First-principles data

optB88-vdW//r2SCAN+rVV10 run on bare W(110) slab, reaction [C4H9O3P]H* + MoO2Cl2 → [C4H9O3P]MoOCl2(OH)* at a full inhibitor layer of butylphosphonic acid (bound by BuPO3H2 → PC4H10O3* + ½ H2; 5.4 per nm²), less one molecule per cell,, 1.48 nm² of surface per supercell (remark: not checked against measurements; its electronic state is in doubt; the reference layer relaxed to a lower form; the top may be a constrained point on the way into the layer) finished: ETS − E(separated reactants) = -0.94 eV
r2SCAN+rVV10 run on bare Cu(111) slab, reaction RuO4 → RuO3* + O* at a full inhibitor layer of benzotriazole (bound by benzotriazole → C6H4N3* + ½ H2; 4.7 per nm²), less one molecule per cell,, 1.48 nm² of surface per supercell (remark: not checked against measurements; from a constrained structure, not a true saddle; its electronic state is in doubt; the inhibitors move aside, over an unknown barrier; the top may be a constrained point on the way into the layer) finished: ETS − E(separated reactants) = -0.54 eV, TS energy on the inhibited surface relative to that on the uninhibited surface, each at its best site = 2.26 eV